Simulation summary

Compound; Space group; Functional; Result
CaLa₂Cr₂Ti₂O₁₂; C2; r2SCAN+U; "electron density of states mass 1.9 m_e; effective density of conduction states at 300 K 6.7e+19 per cm³; distance to the next conduction band of its spin 0.86 eV; hole mass 4.6 m_e; hole density of states mass 6.0 m_e; effective density of valence states at 300 K 3.6e+20 per cm³"
CaPbBr₄; P2/m; r2SCAN shifted to the HSE06 gap + spin-orbit coupling; "onset of direct absorption at 1 per μm 3.63 eV; calculated onset above band gap 0.10 eV; onset of direct absorption at 10 per μm 3.81 eV; direct absorption at 589 nm 0.00 per μm; efficiency of an ideal solar cell 0.5 μm thick by direct absorption 0.7 %"
TaCr₂B₆; P6/mmm; r2SCAN; "permittivity at 633 nm (ε1) -4.8; permittivity at 633 nm (ε2) 17"
Sc₅Sn₃S; P6₃/mcm; r2SCAN; "elastic constant (C11) 183 GPa; elastic constant (C12) 48.9 GPa; elastic constant (C13) 37.2 GPa; elastic constant (C33) 141 GPa; elastic constant (C44) 55.2 GPa"
LaRh₃Sn₂; Imma; r2SCAN; resistivity times mean free path along worst axis 81.1 ×10⁻¹⁶ Ω m²
Ti₃SiCN; P-3m1; r2SCAN; energy of formation -1.2 eV/atom
Rh₃Ge; I4/mcm; r2SCAN; "reflectance (450 nm) 61 %; reflectance (550 nm) 63 %; reflectance (633 nm) 65 %; reflectance (650 nm) 64 %"
LaIrO5; P-1; r2SCAN; "shear modulus 31.1 GPa; Young's modulus 80.9 GPa; Poisson ratio 0.30; density 6.62 g/cm³; hydrostatic bulk modulus 60.7 GPa; universal anisotropy index 22"